r2SCAN meta-GGA predicts that SnPdHo [No. 189] has a real relative permittivity (n² − k²) at 633 nm of -1.8 and an ε″(633 nm) of 18.
r2SCAN meta-GGA predicts that Al2Au3Cu3 [No. 47] has a real relative permittivity (n² − k²) at 633 nm of -7.4 and an ε″(633 nm) of 8.9.
r²SCAN+rVV10 predicts that RhY4Te2S [No. 10] has a real relative permittivity (n² − k²) at 633 nm of 8.1 and an ε″(633 nm) of 5.5.
r2SCAN meta-GGA gives Sn3PdNi2La3 [No. 189] a real relative permittivity (n² − k²) at 633 nm of 3.3 and an ε″(633 nm) of 22.
r2SCAN meta-GGA gives Rh3ScSi2 [No. 74] a real relative permittivity (n² − k²) at 633 nm of 2.2 and an ε″(633 nm) of 24.
r2SCAN meta-GGA predicts that Ir2TaZr [No. 38] has a real relative permittivity (n² − k²) at 633 nm of 9.8 and an ε″(633 nm) of 23.
r2SCAN meta-GGA predicts that InPt2La [No. 38] has a real relative permittivity (n² − k²) at 633 nm of 0.98 and an ε″(633 nm) of 18.
r2SCAN meta-GGA gives Mg4Al3 [C2/m] a real relative permittivity (n² − k²) at 633 nm of -39 and an ε″(633 nm) of 25.
r2SCAN meta-GGA predicts that Ca3Au8Si3 [C2/m] has a real relative permittivity (n² − k²) at 633 nm of -7.2 and an ε″(633 nm) of 17.
r2SCAN meta-GGA gives SrRhZn [P4/nmm] a real relative permittivity (n² − k²) at 633 nm of 3.6 and an ε″(633 nm) of 12.
r2SCAN meta-GGA gives Tl3Er5 [No. 193] a real relative permittivity (n² − k²) at 633 nm of 1.1 and an ε″(633 nm) of 18.
r2SCAN meta-GGA gives AuNiYSi2 [No. 119] a real relative permittivity (n² − k²) at 633 nm of 2.4 and an ε″(633 nm) of 12.
r2SCAN meta-GGA gives Zn2Ni5Sb [No. 139] a real relative permittivity (n² − k²) at 633 nm of -8.1 and an ε″(633 nm) of 16.
r2SCAN meta-GGA predicts that Nb2N [Pnnm] has a real relative permittivity (n² − k²) at 633 nm of 3.1 and an ε″(633 nm) of 20.
r2SCAN meta-GGA predicts that BiGa2Au9 [No. 191] has a real relative permittivity (n² − k²) at 633 nm of -20 and an ε″(633 nm) of 21.
r2SCAN meta-GGA predicts that ordered Ca4As0.5P2.5 [No. 82] has a real relative permittivity (n² − k²) at 633 nm of 4.7 and an ε″(633 nm) of 0.33.